Simulation summary

GaAl2B2P5 (space group R3m) (on the lattice of GaAl2B2As5) was studied in r²SCAN, where its onset of strong absorption (10 per μm) equals 2.666 eV, its reflectance at 589 nm equals 30.75 %, its refractive index at 589 nm equals 3.486, its extinction coefficient at 589 nm equals 0.107, its refractive index at 193 nm equals 1.547 and its extinction coefficient at 193 nm equals 2.809.
tetragonal Ir4LaCaAs4 (space group P4/mmm) was studied in vdW-DF-cx (remark: doubtful: it includes the strain energy of another functional's geometry), where its energy of formation equals -0.52 eV per atom.
Within HSE, tetragonal Bi2Sc2Tl2S (space group I4/mmm) (remark: doubtful: it includes the strain energy of another functional's geometry) is found to have an energy of formation of -0.77 eV per atom.
Within SevenNet-l3i5 (machine-learned potential), hexagonal Al3Ti2Hf2 (space group P6/mmm) (uniaxial [1-100] strain of -1.5%) is found to have a volume of 18.0 Å³ per atom.